Within r2SCAN, CaZrPt2As2 (P63/mmc) is found to have a ρ of 9.41 g/cm³, a decomposition energy ΔEd (compound minus competing phases) of 35 meV atom⁻¹, an atomization energy per atom of 5.29 eV per atom and an electronic DOS g(EF) of 0.38 per eV per atom.

Ga3IrSeS2 (Cm) (gap: HSE06, wavelength: 589, thickness: 500) was studied in r2SCAN+rVV10 with independent particles and HSE06's gap, where its electronic contribution to the relative permittivity at the independent-particle level equals 9.62.